Simulation summary

the reaction AlH3(N(CH3)3)* → AlH2(N(CH3)3)* + H* on Ir(111) precovered with 2.5 Me-amd per nm² (1.61 nm² cell, Me-amd: N,N'-dimethylacetamidinate) was studied in harmonic transition-state theory on optB88-vdW//rev-vdW-DF2 (remark: the same calculation in rev-vdW-DF2 missed its lab check on clean surfaces' barriers; may be too fast, as any rise to the separated fragments isn't counted), where its log10 of the reaction probability per collision from the gas (300 °C, if the layer doesn't block it) equals 0.0. Within harmonic transition-state theory on RPBE//rev-vdW-DF2, the dissociation of adsorbed CH<sub>3</sub>CH<sub>2</sub>OH into adsorbed CH<sub>2</sub>CH<sub>2</sub>OH and H on O-precovered Ru(0001) (9.8 O atoms per nm²) (1.02 nm² cell) (remark: any barrier to entering the layer is left out) is found to have a log10 of the reaction probability per collision from the gas (300 °C, if the layer doesn't block it) of -14.3. Within harmonic transition-state theory on RPBE//rev-vdW-DF2, CH<sub>3</sub>CH<sub>2</sub>I* dissociation to C<sub>2</sub>H<sub>5</sub>* + I* on CH<sub>2</sub>CHCHCH<sub>2</sub>/Mo(110) with 1.8 CH<sub>2</sub>CHCHCH<sub>2</sub> species/nm² (1.12 nm² cell) (remark: the layer has a lower arrangement that the search missed; any barrier to entering the layer is left out; the saddle is mainly another motion than the bond's breaking; further bonds break past the saddle) is found to have a log10 of the reaction probability per collision from the gas (300 °C, if the layer doesn't block it) of -2.7. Within harmonic transition-state theory on rev-vdW-DF2, the decomposition of adsorbed Rh(acac)3 to adsorbed Rh(acac)2 and adsorbed acetylacetonate on the rhodium (111) surface precovered with 11.4 aluminum atoms per square nanometer (1.57 nm² cell, acac: acetylacetonate) (remark: this method missed its lab check on clean surfaces' barriers; the layer has a lower arrangement that the search missed; the barrier may be far too high, as the path may not begin at the reactant's lowest pose; the search may have missed a lower arrangement of the layer; the path may rise further; only an estimate, as no saddle converged; may be too fast, as any rise to the separated fragments isn't counted; further bonds break past the saddle) is found to have a log10 of the reaction probability per collision from the gas (300 °C) of -3.2.